crystal  space group  system  lab value  functional  remark  ω_max(Γ) [cm-1]
thortveitite-type cobalt(II) pyroarsenate  -  -  -  HISS  without LO-TO splitting  1073
trigonal hafnium platinum sulfide HfPtS4  P-3m1  biaxially strained by -2% in the (0001) plane  -  rVV10  without LO-TO splitting  332
hexagonal rhodium monoarsenide  P63/mmc  at the lattice parameters of RhSb  -  PBEsol  without LO-TO splitting  174
ScAl2B2N5  Imm2  -  -  HSE06  without LO-TO splitting  964
monoclinic Sr-Zn-Cd-Bi compound Sr4ZnCdBi4  Cm  -  -  r²SCAN  without LO-TO splitting  148
monoclinic TaPtSe3Te  Cm  biaxially strained by -3.6% in the (100) plane  -  r²SCAN+D3(BJ)  without LO-TO splitting  265
Cs2K2OCl2  I4/mmm  -  -  r²SCAN  without LO-TO splitting  278
HfIr2Si2  I4/mmm  -  -  HSE06  without LO-TO splitting  595
orthorhombic titanium vanadium molybdenum silicide Ti2VMoSi4  Pmm2  -  -  PBEsol  without LO-TO splitting  436
cubic Nb-V compound NbV2  Fd-3m  -  -  r²SCAN  without LO-TO splitting  342
trigonal In4N2PBi  P3m1  -  -  PBEsol  without LO-TO splitting  566
trigonal GaAl3N2P2  P3m1  -  -  LDA  without LO-TO splitting  699
tetragonal Cs2PtF4Cl2  I4/mmm  +1% axial strain in the [001] direction  -  r²SCAN  without LO-TO splitting  561
Zn4SSe3  P3m1  -  -  PBEsol  without LO-TO splitting  314
monoclinic ThSe2Cl2  C2/m  biaxially strained by +3% in the (001) plane  -  rVV10  without LO-TO splitting  263
orthorhombic Lu2S2Se  Immm  -  -  HSE06  without LO-TO splitting  319
rutile tin(IV) oxide  -  biaxially strained by -2.4% in the (100) plane  unstrained SnO2 (rutile, P42/mnm): highest zone-centre phonon 782 cm⁻¹ (single crystal, B2g, Raman active)  PET-OMat-S+D3(BJ) (machine-learned potential)  without LO-TO splitting  743
hexagonal Rb2Ga2SiGe  P-6m2  biaxially strained by +2% in the (0001) plane  -  BEEF-vdW  without LO-TO splitting  281
In4AlP4Bi  Imm2  -  -  PET-OMAD-S (machine-learned potential)  without LO-TO splitting  390
rhombohedral AsP3  R3  -  -  PBEsol  without LO-TO splitting  397
tetragonal indium gallium aluminum phosphide In3Ga2Al2P7  I-4m2  -  -  PET-MAD-S 1.6+D3(BJ) (machine-learned potential)  without LO-TO splitting  456
monoclinic calcium pyrovanadate  C2/m  -  -  r²SCAN  without LO-TO splitting  937
hexagonal Fe-Pb compound FePb  P6/mmm  -  -  HISS  without LO-TO splitting  222
tetragonal potassium phosphide KP3  I4/mcm  -  -  r²SCAN  without LO-TO splitting  817